| formula | space group | method | result |
|---|---|---|---|
| CrRu2Zn2 | I4/mmm | r2SCAN | distance between the nearest chromium and ruthenium atoms 2.54 Å; Zn–Zn nearest-neighbor distance 2.60 Å |
| Ca₂RhIrGe₄ | Amm2, orthorhombic | r2SCAN | distance between the nearest rhodium and germanium atoms 2.53 Å; distance between the nearest iridium and germanium atoms 2.55 Å; distance between the nearest calcium and iridium atoms 2.96 Å; distance between the nearest calcium and rhodium atoms 2.96 Å |
| AcMnO₄ | I4₁/amd, tetragonal | r²SCAN+U | distance between the nearest manganese and oxygen atoms 1.69 Å; distance between the nearest actinium and oxygen atoms 2.56 Å |
| BaScBi₂ | C2/m, monoclinic | r²SCAN+rVV10 | distance between the nearest scandium and bismuth atoms 2.93 Å; distance between the nearest barium and bismuth atoms 3.44 Å |
| Zn₂(O₂)F₄ | C2/m, monoclinic | r²SCAN+rVV10 | O–O nearest-neighbor distance 1.20 Å; distance between the nearest zinc and fluorine atoms 2.04 Å |
| Ba6N3I2Cl | P-3m1 | r²SCAN+rVV10 | distance between the nearest barium and nitrogen atoms 2.80 Å; distance between the nearest barium and chlorine atoms 3.31 Å; distance between the nearest barium and iodine atoms 3.62 Å |
| CsLiCrO4 | P21/c | r2SCAN | distance between the nearest chromium and oxygen atoms 1.63 Å; distance between the nearest lithium and oxygen atoms 1.92 Å; distance between the nearest cesium and oxygen atoms 3.03 Å |
| RbCePo₂ | P6₃/mmc, hexagonal | r²SCAN+rVV10 | distance between the nearest cerium and polonium atoms 3.28 Å; distance between the nearest rubidium and polonium atoms 3.71 Å |
| YbCrMnP₂ | I4̄m2, tetragonal | r2SCAN | distance between the nearest chromium and phosphorus atoms 2.38 Å; distance between the nearest manganese and phosphorus atoms 2.38 Å; distance between the nearest ytterbium and phosphorus atoms 3.06 Å |
| RbSrVBr₆ | P3̄1c, trigonal | r²SCAN+U+rVV10 | distance between the nearest vanadium and bromine atoms 2.56 Å; distance between the nearest strontium and bromine atoms 3.03 Å; distance between the nearest rubidium and bromine atoms 3.34 Å |
| Pd₇Cu₃ | C2/m, monoclinic | r2SCAN | distance between the nearest palladium and copper atoms 2.66 Å; Pd–Pd nearest-neighbor distance 2.68 Å |
| RbK₂BiSe₃ | P2₁3, cubic | r²SCAN+rVV10 | distance between the nearest bismuth and selenium atoms 2.67 Å; distance between the nearest potassium and selenium atoms 3.28 Å; distance between the nearest rubidium and selenium atoms 3.49 Å |